Simulation summary

| Crystal | Symmetry | System | Method | Remark | Result |
|---|---|---|---|---|---|
| alpha-Ga2O3 | R-3c | interstitial F, charge -1 | DFT (PBEsol) | - | F self-force constant along the softest principal axis 8.3 eV/Å²; on-site IFC of F (intermediate axis) 8.3 eV/Å²; largest eigenvalue of the on-site force-constant matrix of F 24.9 eV/Å² |
| germanium vacancy close to the Ge(001)/GeO2 interface | - | 0.9 Å into the Ge from interface 1, at a site bonded to 2 Ge + 2 O, Fermi level at the VBM of Ge, against Ge | HSE06 hybrid DFT | one site in one model; includes a wider rearrangement of the stack; not converged with the cell's size; not checked against measurements | formation energy of the defect with charge q = -2 2.67 eV; formation energy of the defect with charge q = -3 3.58 eV |
| amorphous In-Ga-O with In:Ga = 1:1 | - | In atom (bonded to 6 O; 3.35 Å from the defect) at interstitial H (charge -1; as a hydroxyl; nearest metals Ga at 2.3 Å, Ga at 2.6 Å, In at 2.6 Å, Ga at 2.6 Å and In at 2.7 Å) | r2SCAN meta-GGA | such values missed their lab check, which had only other elements; a learned potential made the glass; metals trap two of the electrons, and in HSE06 such forms are almost never as stable as charge +1; includes a lasting rearrangement of the glass | C_Q(¹¹⁵In) -126 MHz; EFG asymmetry parameter η 0.78 |
| additional S atom in a-Ta36Si14N50 | - | averaged over cells, excluding ZPE | RPBE on rescaled r2SCAN geometries | not checked against measurements; a cell of the glass isn't fully settled; the settled glass's own saddles weren't calculated, which makes the barrier unsure; a most stable site has a host atom moved to another place, and a lower one may have been missed; leaves out a cell with no converged saddle; for H in metallic glasses such barriers are mostly above the measured ones; a learned potential made the glass | diffusion activation energy 3.49 eV |
| purple gold (AuAl2) | No. 225 | freestanding 0.69 nm thick membrane with (111) surface orientation, made, atomic layers: 6, termination: Al on Au (both surfaces), as-cut outer layer spacing: 0.87 Å, temperature: 300 K, current direction: [10-1], projection: atomic spheres | r2SCAN meta-GGA | - | layer-resolved ballistic conductance fraction (layer 1 from the top, Al plane) 11.9 %; layer-resolved ballistic conductance fraction (layer 2 from the top, Au plane) 29.3 %; layer-resolved ballistic conductance fraction (layer 3 from the top, Al plane) 8.8 % |
| amorphous In-Zn-O with In:Zn = 1:3 | - | O atom (bonded to 1 In and 3 Zn; 2.96 Å from the defect) at an O vacancy holding one H (charge +1; as H on metal; the missing O was bonded to 1 In and 3 Zn; nearest metals Zn at 1.8 Å, In at 2.1 Å, Zn at 2.5 Å, Zn at 2.6 Å and Zn at 2.9 Å) | LAK on r2SCAN geometries | such values missed their lab check; a learned potential made the glass | C_Q (e²qQ/h) of ¹⁷O 3.74 MHz |
| Si–O bond scission in aqueous Si(OSiH3)3-OH, a molecular model of SiO2, by H2O with the aid of HF | - | associative pathway, 3 additional explicit waters, etchant concentration 1 mol/L | ωB97M-V/SMD//B3LYP-D4 | this method missed its lab check | electronic energy change on forming the reactant complex from the isolated reactants -40.7 kJ/mol; electronic energy of the first saddle point (Si–O bond making with 3 H transfers) relative to the separated-reactant asymptote 18.5 kJ/mol; adduct-intermediate electronic energy measured from the reactants at infinite separation -12.6 kJ/mol; electronic energy of TS2 (Si-O bond cleavage) relative to the separated reactants -9.3 kJ/mol; electronic energy of the post-reactive complex measured from the reactants at infinite separation -39.6 kJ/mol |
| bare molybdenum (110) substrate | - | gain peak (mostly the Si-H stretch of SiH bonded to three Mo) in the infrared difference spectrum (after less before, reacting groups only, field normal to the surface, 20 cm-1 line width) of the step SiH4 → SiH3* + H*, cell covering 1.1 square nanometres | r2SCAN+rVV10 | not checked against measurements; the product may have lower forms | infrared intensity per cell of a single line as high as the gain peak 35 km/mol |
| gas-phase dissociative ionization e⁻ + MgPhCl → MgPh⁺ + Cl + 2 e⁻ | - | - | B2GP-PLYP-D3(BJ)//ωB97X-D3(BJ) | not checked against measurements | thermochemical threshold Eth(0 K) 11.33 eV |
| SiO2/Si0.5Ge0.5(001) system with the in-plane lattice parameter fixed to that of Si | - | Si atom (bonded to 1 O at 1.67 Å, 1 Si at 2.38 Å and 1 Ge at 2.43 Å; 1.4 Å from the defect's centre; 0.6 Å into the Si0.5Ge0.5 from the interface) at an O vacancy (charge 0; 0.2 Å into the Si0.5Ge0.5 from the interface) in a stack | PBEsol ΔSCF on HSE06 geometries | atoms' shifts narrowly missed their lab check; one small model of the interface; the alloy is an ordered stand-in; the frozen core made Si's shifts 12% too large in test molecules | Si 2p core-level shift relative to the mean binding energy inside defect-free Si0.5Ge0.5 1.17 eV; initial-state contribution to the Si 2p core-level shift relative to the mean line position inside defect-free Si0.5Ge0.5 1.05 eV; Si 2p CLS, final-state term (zero at the mean line inside defect-free Si0.5Ge0.5) 0.12 eV |
| In2O3 in the amorphous state | - | In atom (neighbours O at 2.09, 2.13, 2.16 and 2.19 Å; H at 1.84 Å; nearest metal In at 3.19 Å; 1.84 Å from the defect) at an O vacancy with one H 2.5 Å away (charge -1; as H on metal; the missing O was bonded to 3 In; the metals nearest to the vacant site are In at 1.7 Å, In at 2.0 Å, In at 2.5 Å, In at 3.3 Å and In at 4.0 Å) | HSE06 on r2SCAN geometries | such values missed their lab check, which had only other elements; a learned potential made the glass; it may ionize in a larger cell; metals trap two of the electrons, and in HSE06 such forms are almost never as stable as charge +1 | C_Q(¹¹⁵In) -147 MHz; EFG asymmetry parameter η 0.83 |
| amorphous Ga-Zn-O with Ga:Zn = 2:1 | - | O atom (bonded to 2 Ga and 1 Zn; 3.43 Å from the defect) at an O vacancy holding two H (charge +2; as one H on metal and a hydroxyl; the missing O was bonded to 2 Ga and 1 Zn; nearest metals Zn at 1.7 Å, Ga at 1.8 Å, Ga at 3.1 Å, Ga at 3.3 Å and Ga at 3.3 Å) | r2SCAN meta-GGA | not checked against measurements; a learned potential made the glass; includes a lasting rearrangement of the glass; without the cell's charged background, about 0.2 eV higher per unit of positive charge; with the core hole its sign may differ | initial-state ΔBE(O 1s) vs. the O mean in the defect-free film -0.07 eV; ΔEB(O 1s, initial state) with respect to the same site in the defect-free cell -0.03 eV |
| zinc-blende ZnS | F-43m | N on S's site, net spin 1 μB at charge +2 and 0 μB at charge +1 | DD-r2SCAN | it has rearranged away from the named sites | mass-weighted displacement ΔQ between charge states +2 and +1 6.51 amu^½ Å; maximum atomic displacement between charge states +2 and +1 0.60 Å |
| diamond(100)-(2×1), with one H on each dimer atom, after replacing 4.0 H per nm² by Br | - | removal of one surface atom as CBr2(g), 1.01 nm² cell | r2SCAN+rVV10 | not checked against measurements; an upper bound | removal energy at the easiest site found, with any ligands taken from the surface 9.80 eV |
| polar orthorhombic Pca21 phase of HfO2 with sulfur on 3.12% of the anion sites | - | fully relaxed Hf32O62S2 supercell, single-domain, x_1 along the long axis and x_3 along P, with P referenced to fluorite | DFT-LDA | not checked against measurements | piezoelectric coefficient d33 -3.4 pm/V; piezoelectric coefficient d31 -0.7 pm/V; piezoelectric coefficient d32 -2.0 pm/V; piezoelectric coefficient d15 -1.4 pm/V; piezoelectric coefficient d24 8.4 pm/V; d33,f (clamped film, along c) -4.37 pm/V |
| splitting of surface-bound MoBr4 into adsorbed MoBr3 and one bromine adatom on the silicon-terminated (110) face of Mo3Si precovered with 7.4 chlorine atoms per square nanometer | - | 1.35 nm² of surface per periodic cell | r2SCAN+rVV10//rev-vdW-DF2 | the same calculation in rev-vdW-DF2 missed its lab check on clean surfaces' barriers; the layer rearranges into a higher form than its reference, and a lower one may exist; any barrier to entering the layer is left out | saddle-point energy with respect to the gaseous reactant -0.64 eV |
| amorphous InGaZnO4 with 6.9 OH per nm² | - | Si atom (in Cl2Si; bonded to 2 Cl, and to 2 O of the surface) of the adsorbed product of the step O-H* + O-SiCl3* → (O)2SiCl2* + HCl (earlier: SiCl4 binds at O-H and loses Cl as HCl), coverage 0.86 per nm² | r2SCAN ΔSCF on r2SCAN+rVV10 geometries | not checked against measurements; one small patch, and a learned potential made the glass; the surface is metastable, as it has a lower form; the product may have lower forms | Si 2p3/2 binding energy shift relative to Si bonded to 4 Cl in gas-phase SiCl4 -2.76 eV; initial-state term of ΔEB(Si 2p3/2) relative to Si attached to 4 Cl in SiCl4 gas -1.97 eV; final-state contribution to the Si 2p3/2 core-level shift relative to Si bonded to 4 Cl in gas-phase SiCl4 -0.79 eV |
| am-HfO2 with a surface F concentration of 6.7 at./nm² | - | surface F atom (bonded to Hf; accepting an H bond from O; 0.7 Å below the adsorbate-free surface's top heavy atom; one of 2 alike) beside intact adsorbed HCOOH, surface coverage 0.84 nm⁻² | r2SCAN on r2SCAN+rVV10 geometries | one small patch, and a learned potential made the glass; the surface is metastable, as it has a lower form; at best metastable, as a reacted form is lower; a bond of the surface opens | atoms-in-molecules (AIM) charge on F in the ground state -0.73 e; Q_Bader of F (final state, incl. core-hole charge) 0.02 e |
| amorphous InGaZnO_x (In/Ga/Zn molar ratio 1/1/4) | - | O atom (bonded to 1 Ga and 2 Zn; 3.33 Å from the defect) at an O vacancy (charge 0; the missing O was bonded to 4 Zn; nearest metals Zn at 1.6 Å, Zn at 1.9 Å, Zn at 1.9 Å, Zn at 3.0 Å and In at 3.6 Å) | r2SCAN meta-GGA | not checked against measurements; a learned potential made the glass; with the core hole its sign may differ | initial-state ΔBE(O 1s) vs. the O mean in the defect-free film -0.04 eV; ΔEB(O 1s, initial state) with respect to the same site in the defect-free cell -0.01 eV |
| transition state in the aqueous oxidation of the Si-H bond of Si-H at a corner of a ten-atom cage cut from silicon and capped with H, as on a (111) face (a cluster model of silicon) by H2SO5 | - | 3 further explicit waters, etchant at 1 mol/L, its parts already together, one-step oxidation; at this point: Si-O forms, H-O forms, Si-H breaks, O-O breaks and H transfer | ωB97M-V/SMD//B3LYP-D4 | probably too high, as this functional overestimates saddles with a long O-O bond | Wiberg bond index (WBI) for the Si-H bond to the departing group 0.67; IAO net charge q(Si) of the central atom 0.05 e; q_IAO(leaving H) 0.01 e; WBI(Si–O, forming) 0.10 |
| amorphous Ga-Zn-O with Ga:Zn = 1:5 | - | Zn atom (bonded to 4 O; 3.04 Å from the defect) at interstitial H (charge -1; as a hydroxyl; nearest metals Ga at 2.4 Å, Zn at 2.4 Å, Zn at 2.8 Å, Zn at 3.0 Å and Zn at 3.1 Å) | HSE06 on r2SCAN geometries | such values missed their lab check; a learned potential made the glass; metals trap two of the electrons, and in HSE06 such forms are almost never as stable as charge +1; includes a lasting rearrangement of the glass | nuclear quadrupole coupling constant C_Q of ⁶⁷Zn 20.9 MHz |
| Ti3SiC2 | P63/mmc | Y on Si's site | r2SCAN meta-GGA | not checked against measurements | solution energy of Y relative to bulk Y and bulk Si 2.12 eV |
| pristine (010) facet of Pnma NiSi (smallest lattice constant b) | - | C atom (bonded to 3 H and Al) of intact adsorbed AlMe2(OiPr), surface coverage 0.44 nm⁻² | RPBE ΔSCF on r2SCAN+rVV10 geometries | its lab check passed, but had no case like this; the thin slab distorts; the surface is metastable, as it has a lower form; at best metastable, as a reacted form is lower | C 1s core-level binding energy relative to EF (calibrated against one experimental peak) 283.52 eV |
| H interstitial near the o-HfO2(100)/a-SiO2 interface | - | 1.0 Å from interface 2 in a-SiO2, bonded to 1 O for q = +1 and to 1 Hf + 1 Si for q = -1 | HSE06 hybrid DFT | one site in one model; the H stays a proton, with its electrons on the stack's own atoms; this method missed its lab check | isotropic 177Hf hyperfine parameter at the most spin-polarized atom in charge state 0 142.0 MHz |